First-principles data

crystal & symmetry & theory & result \\
\hline
chlormanganokalite (K$_{4}$MnCl$_{6}$) & - & DFT-r2SCAN & volume 28.0 Å³ per atom \\
calcium zinc telluride CaZn$_{2}$Te$_{3}$ & No. 9 & strained cells' stresses (r2SCAN+rVV10) & longitudinal modulus, as AMSET was given it 49 GPa \\